DFT results

At the DFT (r2SCAN) level, diffusion of the pair of substitutional S and a vacancy on Rh sites along the Σ3 (112)[1-10] symmetric tilt grain boundary in CsCl-type RhAl (remark: not checked against measurements) shows an E_segr vs the same defect in bulk RhAl (<0 = bound) of -1.89 eV.